compound & space group & case & theory & remark & result \\
\hline
gaseous AlCl2(NiPr2) & - & - & PBE0-D3(BJ) & - & dipole moment 2.77 D; HOMO energy -6.72 eV; computed HOMO-LUMO gap 5.97 eV; zero-point energy 522.4 kJ/mol; standard entropy at 298 K 481 J/(mol K); harmonic wavenumber of the strongest infrared band 597 cm-1 \\
insertion WF$_{6}$(g) + SiF$_{2}$(g) → W(SiF$_{3}$)F$_{5}$(g) & - & - & ωB97M-V//ωB97X-D3(BJ) (ωB97X-V for some structures) & this method missed its lab check on activation energies & activation enthalpy at 298 K (from separated reactants, singlet path) 57.1 kJ/mol \\
SiH$_{2}$N(C(CH$_{3}$)(NCH(CH$_{3}$)$_{2}$))(CH(CH$_{3}$)$_{2}$)* dissociation on Si-terminated CoSi$_{2}$(111) (forming SiHN(C(CH$_{3}$)(NCH(CH$_{3}$)$_{2}$))(CH(CH$_{3}$)$_{2}$)* + H*) & - & - & RPBE//rev-vdW-DF2 & - & activation barrier from the adsorbed reactant 0.45 eV \\
Ru thermal ALD on Ru(0001) with Ru(Me-amd)2(CO)$_{2}$ as the precursor and B$_{2}$H$_{6}$ as the co-reactant & - & doses: 10 Pa for 2 s then 100 Pa for 10 s, with 5 s purges, Me-amd: N,N'-dimethylacetamidinate & a mean-field microkinetic model on rev-vdW-DF2 (worse than guessing on published processes) & this model missed its lab check; the model has no sink for the precursor's carbon, so any that stays limits growth; no growth of Ru, with solid B favoured; that may be false, as this functional puts deposition too far uphill & net Ru growth per cycle (200 °C) 0.00 atoms/nm²; net Ru growth per cycle (300 °C) 0.00 atoms/nm²; net Ru growth per cycle (400 °C) 0.00 atoms/nm² \\
dissociation of adsorbed Si$_{3}$H$_{8}$ into SiH$_{3}$SiH$_{2}$SiH$_{2}$* and H* on Si-terminated NiSi$_{2}$(111) & - & - & rev-vdW-DF2 & not checked against measurements & reaction energy (each species adsorbed separately) -0.71 eV \\
substitutional S on the Ni site at the NiAl(110)/Ru(0001) coincidence interface & - & one solute atom per 0.93 nm², matched at 8:15 surface cells, rotated by 30°, Ru strained by -0.2% and -2.2% & RPBE & not checked against measurements; an idealized interface, with no sites tried inside the Ru; the solute relaxes over 1 Å off that site & segregation energy from a substitutional site in bulk NiAl (negative if bound) (most stable site) -1.74 eV \\
NaBa2O & Cmme & r2SCAN structure, axes a < c < b & HSE06 & without dispersion, so weakly bound layers or chains may lie too far apart & product ρλ of resistivity and mean free path (constant mean free path, along a) 39.1 ×10⁻¹⁶ Ω m²; product ρλ of resistivity and mean free path (constant mean free path, along b) 33.0 ×10⁻¹⁶ Ω m²; product ρλ of resistivity and mean free path (constant mean free path, along c) 47.9 ×10⁻¹⁶ Ω m²; product ρλ of resistivity and mean free path (constant mean free path, from the conductivity's mean over directions) 39.1 ×10⁻¹⁶ Ω m² \\
[Cu(C$_{3}$H$_{10}$N$_{2}$)(H$_{2}$O)$_{3}$]²⁺(aq) & - & square pyramidal, doublet, ligand bound by 2 amine N; ligand, in any protonation state: 1,3-diaminopropane & B3LYP-D4/C-PCM with 12 explicit outer waters & - & mean bond length from Cu to the ligand's amine N 2.022 Å; mean bond length from Cu to water 2.116 Å; number of hydrogen bonds donated to the outer waters 9; number of hydrogen bonds accepted from the outer waters 1 \\
amorphous In-Ga-Zn-O (In:Ga:Zn = 1:1:4) & - & O atom (bonded to 1 In and 3 Zn at 1.96 to 2.11 Å) (the higher in coupling of 2 such), defect-free, quenched sample 4 & r2SCAN with semicore states & such values missed their lab check; a learned potential made the glass & quadrupole coupling C_Q of ¹⁷O 2.02 MHz \\
Mo(CH2CHCH2)(CO)2* → Mo(CO)2* + CH2CHCH2* on Mo(321) & - & - & rev-vdW-DF2 & this method missed its lab check; the barrier may be far too high, as the path may not begin at the reactant's lowest pose; DFT didn't follow the whole path & activation barrier from the adsorbed reactant 0.90 eV \\
tetragonal TiAl$_{3}$ & I4/mmm & $\mathrm{Cl_{i}}$, most stable site, Cl next to 3 Al and 2 Ti, host Al displaced off the lattice sites, Cl taken from HCl with release of H2 & PBEsol on rescaled r2SCAN geometries & not checked against measurements & solution energy (without zero-point energy) 4.15 eV; solution energy (with zero-point energy from r2SCAN) 4.16 eV \\
Al-doped Si$_{3}$Ge (P-4m2, 3.12% of Ge sites substituted, 3.8×10²⁰ cm⁻³) & - & ordered alloy, periodic array of neutral dopants, at the undoped r2SCAN lattice, no spin-orbit coupling & TASK on r2SCAN geometries & not checked against measurements & Fermi level below the valence band edge (undoped host with as many holes in jellium) 0.209 eV \\
freestanding ($\bar{1}$11)-oriented monoclinic ZrO$_{2}$ (P21/c) thin film with a thickness of 5 cation layers & - & with 5 H2O taken up on each face per 44 Å² cell & r2SCAN+rVV10 & not checked against measurements & spacing between cation layers 1 and 2 (counted from the surface, mean of both faces) 3.157 Å; spacing between cation layers 2 and 3 (counted from the surface, mean of both faces) 3.170 Å \\
the reaction CCN* → CN* + C* on Si-terminated PtSi(011) (axes b < a < c) & - & - & rev-vdW-DF2 & the surface itself rearranges & C-C distance in the transition state (breaking bond) 2.46 Å; magnitude of the transition state's imaginary frequency (rigid slab) 138 cm-1; net Bader charge on the adsorbate in the transition state -2.34 e; zero-point correction to the forward barrier -0.08 eV \\
reaction NH* + O* → OH* + N* on Si-terminated tetragonal WSi$_{2}$(112) & - & - & optB88-vdW//rev-vdW-DF2 & the same calculation in rev-vdW-DF2 missed its lab check; the surface itself rearranges & activation barrier from the separately adsorbed reactants 0.74 eV \\
amorphous In-Ga-Zn oxide (In:Ga:Zn = 1:3:6) & - & Ga atom (bonded to 4 O; 2.42 Å from the defect) at interstitial H (charge -1; as a hydroxyl; nearest metals Ga at 2.4 Å, Zn at 2.6 Å, In at 2.7 Å, In at 2.7 Å and Zn at 3.0 Å) & r2SCAN & not checked against measurements; a learned potential made the glass; metals trap two of the electrons, and in HSE06 such forms are almost never as stable as charge +1; without the cell's charged background, about 0.2 eV higher per unit of positive charge; with the core hole its sign may differ & initial-state Ga 1s binding-energy shift (relative to its element's mean in the defect-free film) -0.05 eV; initial-state Ga 1s binding-energy shift (relative to the same atom without the defect) 0.44 eV \\
Be-doped zincblende Al$_{0.67}$Sc$_{0.33}$N (18.8% cation substitution) with charge-compensating vacancies on 6.25% of the N sites & - & stress-free, one quasi-random Al23Sc16Be9N45 cell & r2SCAN+rVV10 & - & effective coordination number of Al 3.9; mean bond length of Al 1.902 Å; effective coordination number of Sc 3.8; mean bond length of Sc 2.074 Å; effective coordination number of Be 2.9; mean bond length of Be 1.680 Å \\
SnO2 (P42/mnm) with F on 3.12% of the O sites (1.7×10²¹ cm⁻³) & - & periodic array of neutral dopants, at the undoped r2SCAN lattice, no spin-orbit coupling & r2SCAN & the same calculation in HSE06 missed its lab check & computed change in the band gap (undoped host with as many electrons in jellium) -0.012 eV; rise of the absorption edge (undoped host with as many electrons in jellium) 1.813 eV; optical effective mass (undoped host with as many electrons in jellium) 0.453 m_e; unscreened plasma energy (undoped host with as many electrons in jellium) 2.29 eV \\
orthorhombic LaNi$_{4}$Si & Cmmm & axes c < a < b & r2SCAN & - & lattice constant a 5.212 Å; lattice constant b 8.228 Å; lattice constant c 3.954 Å \\
Si(110) topped by SiO$_{2}$ and then HfO$_{2}$ & - & Si dangling bond (backed by three Si, a centre of the Pb family) near the interface, 0.8 Å into the Si from interface 1, the upper (110) face of Si against SiO2 & r2SCAN & one site in one model; shallow levels aren't counted & stable charge with the Fermi level at the VBM of Si 0.00 e; stable charge with the Fermi level at the CBM of Si -1 e \\
freestanding (011)-oriented monoclinic Hf$_{0.5}$Zr$_{0.5}$O$_{2}$ (P21/c) thin film with a thickness of 8 cation layers & - & Hf and Zr in alternate planes, with 3 × (O replaced by NH) on each face per 38 Å² cell & r2SCAN+rVV10 & not checked against measurements; sensitive to the arrangement of H & effective coordination number in cation layer 7 (counted from the face with the higher vacuum level) 6.3; effective coordination number in cation layer 8 (counted from the face with the higher vacuum level) 5.3 \\
gaseous CH3CNCH(CH3)2 & - & - & ωB97M-V//ωB97X-D3(BJ) & not checked against measurements & adiabatic electron affinity 0.70 eV \\
monoclinic HfO$_{2}$ & - & $\mathrm{Ru_{Hf}}$, in its lowest form at each charge & HSE06 & not checked against measurements & relaxation volume (charge 0) -2.5 Å³ \\
interstitial H2O (molecular or as 2 OH) in a-In-Ga-Zn-O with In:Ga:Zn = 2:1:2 & - & mean over sites beside voids, Fermi level at the conduction band minimum, against water vapour & HSE06 (relaxed in HSE06) & a learned potential made the glass; not checked against measurements, and a related check on crystals missed; without dispersion & formation energy (charge 0, as two hydroxyls) -0.68 eV; formation energy (charge 0, as a whole molecule) -0.48 eV \\
Ge (Fd-3m) with Bi on 1.56% of the Ge sites (6.8×10²⁰ cm⁻³) & - & periodic array of neutral dopants, at the undoped r2SCAN lattice, no spin-orbit coupling, conduction band edge taken at L & HSE06 on r2SCAN geometries & not checked against measurements & band velocity relative to the undoped band's (corrected for the array's band folding, at the Fermi surface) 0.98; spectral weight kept by the unfolded band (at the Fermi surface) 91 %; share of the band on Bi (at the Fermi surface) 6.8 %; share of the band on the replaced atom before doping (at the Fermi surface) 1.6 % \\
alpha-quartz SiO$_{2}$ & - & $\mathrm{Cu_{i}}$-$\mathrm{C_{O}}$ complex, charge +1, spin 1, about C1 symmetry, nucleus: C with 2 Si at 1.79 Å and 1 Cu at 1.90 Å, part of the defect and with the most spin & HSE06 & the ground state is unsure & principal ¹³C hyperfine value (smallest in size) 10.2 MHz; principal ¹³C hyperfine value (middle in size) 62.1 MHz; principal ¹³C hyperfine value (largest in size) 114 MHz; core-polarization part of the isotropic ¹³C hyperfine coupling -57.8 MHz \\
amorphous In-Zn oxide (In:Zn = 1:2) & - & O atom (bonded to 1 In and 3 Zn at 1.99 to 2.15 Å), defect-free, quenched sample 2 & r2SCAN with semicore states & such values missed their lab check; a learned potential made the glass & quadrupole coupling C_Q of ¹⁷O 2.86 MHz \\
Langmuir–Hinshelwood step cyclo[C(CH$_{2}$CH$_{3}$)(O)CHCHCHCH](a) + O(a) → cyclo[C(CH$_{2}$CH$_{3}$)(O)CHCCHCH](a) + OH(a) over Rh(211) & - & - & harmonic transition-state theory on r2SCAN+rVV10//rev-vdW-DF2 & the same calculation in rev-vdW-DF2 missed its lab check on barriers; the slab's lower magnetic state isn't used & log10 of the backward rate constant in s⁻¹ (300 °C, per site at unit coverages) 5.2 \\
β-Si$_{3}$N$_{4}$ & - & $\mathrm{N_{Si}}$, net spin 1 μB at charge 0 and 0 μB at charge -1, in a metastable form at charge -1 & HISS & from an extrapolated curve; such barriers missed their lab check, and real ones can be far lower & classical capture barrier from the configuration-coordinate curves (hole capture at charge -1) 1.60 eV \\
amorphous In-Ga-Zn-O (In:Ga:Zn = 3:1:2) & - & Zn atom (bonded to 4 O at 1.94 to 2.07 Å), defect-free, quenched sample 6 & HSE06 on r2SCAN geometries & such values missed their lab check; a learned potential made the glass & quadrupole coupling C_Q of ⁶⁷Zn -15.9 MHz \\
gaseous GaFCl2 & - & name: dichlorofluorogallium & ωB97M-V//ωB97X-D3(BJ) & - & change in the cation's energy on relaxing from the neutral's geometry -0.64 eV; change in the anion's energy on relaxing from the neutral's geometry -1.40 eV \\
amorphous In-Ga-Zn-O (In:Ga:Zn = 2:1:1) & - & Zn atom (bonded to 4 O; 3.62 Å from the defect) at an O vacancy holding one H (charge -1; as H on metal; the missing O was bonded to 1 In, 1 Ga and 1 Zn; nearest metals Zn at 1.9 Å, In at 2.2 Å, Ga at 2.4 Å, Ga at 3.0 Å and Ga at 3.4 Å) & r2SCAN & such values missed their lab check; a learned potential made the glass; metals trap two of the electrons, and in HSE06 such forms are almost never as stable as charge +1; includes a lasting rearrangement of the glass & quadrupole coupling C_Q of ⁶⁷Zn 20.5 MHz; field-gradient asymmetry η 0.80 \\